DFT results

Ni6Fe3Si3O16 [C2, No. 5] by HSE06 → ΔE_f -1.99 eV atom⁻¹
Lu3Ir2 [R-3] by r²SCAN → calculated electronic band gap 0.00 eV
beryllium tungstate [I4_1/amd, No. 141] by PBE → bulk modulus B 258 GPa
SrCrTeO6 [Cc, No. 9] by r2SCANh → band gap calculated with the r2SCANh hybrid functional 2.13 eV, offset of the lowest direct bandgap above the fundamental bandgap with the r2SCANh hybrid functional 0.04 eV
Eu-Ag-Al-Sn compound Eu2AgAlSn2 [P3m1, No. 156] by r2SCAN+rVV10 → ΔE_f -0.60 eV atom⁻¹
CuCoP2O7 [P1, No. 1] by r2SCAN+U → ρ_calc 4.08 g cm⁻³, formation energy with respect to competing phases 13 meV per atom
Lu-Ni-Zn compound LuNi3Zn2 [P6/mmm, No. 191] by r²SCAN → formation energy with respect to competing phases 28 meV per atom
Al5C3N [R-3m, No. 166], treated as non-magnetic by r²SCAN → ρ_calc 3.01 g cm⁻³, cohesive energy per atom 5.52 eV atom⁻¹ [measured: Al5C3N (P63mc): density 3.039 g/cm³ (X-ray density, X-ray diffraction)]
α-trilithium hexahydroaluminate by r²SCAN → magnetic moment per atom 0.00 μB per atom
scandium hafnium chloride ScHf2Cl7 [P312, No. 149] by HSE06 → calculated minimum vertical gap between the valence and conduction bands 0.37 eV
Ba-Mg-Sn compound BaMgSn [P4/nmm, No. 129] by PBE → magnetic moment per atom 0.00 μB per atom
silver rhodium fluoride AgRhF6 [P-1, No. 2] by r²SCAN → largest local moment 0.69 μ_B, magnetisation μ_0M 0.22 T, lowest energy among non-FM spin configurations, referenced to FM 9 meV per magnetic atom
rubidium manganese beryllium arsenide RbMnBe3As3 [P4mm, No. 99] by r2SCAN+rVV10 → ΔE_f -0.38 eV atom⁻¹
Bi2CoO2F4 [Cmce] by r2SCAN+rVV10 → ρ_calc 8.19 g cm⁻³, formation energy with respect to competing phases 37 meV per atom, cohesive energy per atom 4.25 eV atom⁻¹
K2OsBr4F2 [I4/mmm, No. 139] by r2SCAN+rVV10 → cell volume per atom 25.8 Å3/atom
Cu2HgSI2 [Cmc2_1, No. 36] by HSEsol → cell volume per atom 26.1 Å3/atom